Simulation summary

Cu2LuSi2 in I4/mmm, r2SCAN structure; r2SCAN meta-GGA; mean Fermi velocity 8.76 ×10⁵ m/s